Computed values

| Formula | Symmetry | Case | Theory | Remark | Result |
|---|---|---|---|---|---|
| neodymium tantalum oxide Nd3TaO7 | No. 63 | - | DFT-HSE06 | - | heat of formation -3.42 eV/atom |
| Zn3Sn2Ge5P6 | No. 217 | - | r2SCAN+rVV10 | - | average volume per atom 21.8 Å³ per atom |
| (230) Cu2CdSiS4 surface | No. 7 | - | DFT-r2SCAN | perhaps lowered by a distortion | surface energy per unit area 0.41 J/m2 |
| nickel copper germanide Ni2CuGe3 | No. 193 | (11-21) slab | DFT-r2SCAN | - | surface energy per unit area 1.10 J/m2 |
| Zn6As3Br2Cl | I212121 | - | DFT-r2SCAN | - | net magnetic moment μ 0.00 Bohr magnetons per atom |
| cobalt vanadium nitride Co3VN4 | No. 215 | - | DFT-r2SCAN | - | maximum magnetic moment on an individual atom 1.75 Bohr magnetons; Js 0.29 T; unsigned degree of spin polarisation at EF 47 %; ferromagnetic stabilization energy relative to the lowest competing magnetic order -59 meV per magnetic atom |
| (3-1-24) Y13HfGe7Se7 surface | No. 146 | - | RPBE | - | RPBE adsorption energy of H 0.01 eV |
| calcium indium telluride Ca5In2Te6 | No. 166 | - | DFT-r2SCAN | - | density 4.70 g/cm³; energy relative to competing phases 23 meV/atom; crystal binding energy relative to isolated atoms 3.75 eV/atom |
| Al4Si33C36 | No. 156 | - | DD-r2SCANH | - | theoretical bandgap 2.93 eV |
| tantalum tungsten nitride TaW30N48 | No. 162 | H in an interstitial position | DFT-r2SCAN | - | binding energy of a single interstitial H atom 2.23 eV; effective volume of one added hydrogen atom 0.2 Å^3; change in the cell's net magnetic moment due to a single hydrogen interstitial -1.89 Bohr magnetons |
| Fe-Mn-Al compound Fe2MnAl | No. 139 | - | DFT-r2SCAN | - | minimum swap energy ΔE_swap over pairs of unlike atoms 0.11 eV |
| LaAsS | Pnma | (100) surface | DFT-r2SCAN | - | surface energy per unit area 0.53 J/m2 |
| ordered W0.5Mo0.5Te2 | No. 51 | - | vdW-DF-cx | - | density 8.84 g/cm³; energy relative to competing phases 10 meV/atom |
| Mg4CdS5 | I4/m | N on S's site | r2SCAN, against HSE06's band edges | - | donor CTL below the CB minimum 2.12 eV; nitrogen acceptor binding energy relative to the top of the valence band 0.89 eV; trap depth of the deepest defect level, relative to the nearest band edge 0.89 eV |
| Gd2O2(CO3) | No. 60 | - | DFT-r2SCAN | - | maximum magnetic moment on an individual atom 6.86 Bohr magnetons; Js 0.00 T; ferromagnetic stabilization energy relative to the lowest competing magnetic order -2.2 meV per magnetic atom |
| rhodium indium gallium telluride Rh3In5GaTe | No. 42 | (100) slab | DFT-r2SCAN | - | workfunction 4.29 eV |